compound, system, functional, result
gaseous PtF2, name: platinum difluoride, ωB97M-V//ωB97X-D3(BJ), Pt 5d character of the vertically ionized orbital 47 %; Pt 6s character of the vertically ionized orbital 40 %; F 2p character of the vertically ionized orbital 10 %; root-mean-square orbital radius r_rms of the electron removed by vertical ionization 1.3 Å
gaseous Pt(cod), "name: (1,5-cyclooctadiene)platinum", ωB97M-V//ωB97X-D3(BJ), Pt 5d character of the vertically ionized orbital 61 %; Pt 6s character of the vertically ionized orbital 26 %; C 2p character of the vertically ionized orbital 11 %; root-mean-square orbital radius r_rms of the electron removed by vertical ionization 1.5 Å
gaseous PtF3, name: platinum trifluoride, ωB97M-V//ωB97X-D3(BJ), Pt 5d character of the vertically ionized orbital 56 %; F 2p character of the vertically ionized orbital 43 %; root-mean-square orbital radius r_rms of the electron removed by vertical ionization 1.4 Å